Compound	Space group	Theory	Result
WMg3N4	No. 31	G0W0 from r²SCAN	theoretical E_g^G₀W₀ 5.31 eV
Sn2Sr3Se2S3	No. 166	r2SCAN meta-GGA	theoretical E_g 0.99 eV